DFT results

- monazite-type strontium chromate(VI): r²SCAN electron mass (at 2° from c) 7.4 m_e, electron mass (along b) 9.5 m_e, electron mass (at 2° from the normal to the bc plane) 14 m_e
- Rb3Dy2YS6 (space group C2/m): r²SCAN+rVV10 electron mass (along a) 0.49 m_e, electron mass (along b) 0.49 m_e, electron mass (normal to the ab plane) 0.67 m_e
- MgFeF4 (space group C2/c): r²SCAN+U electron mass (at 17° from [101]) 1.5 m_e, electron mass (along b) 1.8 m_e, electron mass (at 7° from [10−1]) 1.9 m_e
- Eu2HI2F (space group P-4m2): r²SCAN+rVV10 electron mass (in the ab plane) 1.0 m_e, electron mass (along c) 1.3 m_e
- K2SnTeO6 (space group R3): r²SCAN electron mass (in the ab plane) 0.42 m_e, electron mass (along c) 0.74 m_e
- Y3Si2O8Cl (space group Pnma): r²SCAN electron mass (along a) 0.76 m_e, electron mass (along c) 1.1 m_e, electron mass (along b) 7.2 m_e
- Ba2InSbTe5 (space group Cmc21): r²SCAN+rVV10 electron mass (along a) 0.14 m_e, electron mass (along c) 0.25 m_e, electron mass (along b) 0.49 m_e
- Ag2Co2NpS6 (space group C2/m): r²SCAN electron mass (at 17° from the normal to the ab plane) 1.1 m_e, electron mass (along b) 1.6 m_e, electron mass (at 17° from a) 2.8 m_e